orthorhombic ScTaO4 (scandium tantalate) (space group Cmc21, #36) by LDA (remark: doubtful) → m_h* (harmonic average over directions) 1.481 m₀
trigonal Se (space group P3221) by PBE+D3(BJ) → m_h* (harmonic average over directions) 0.235 m₀; vs experimental value: hole mass = 1.4 m_e (trigonal, density-of-states)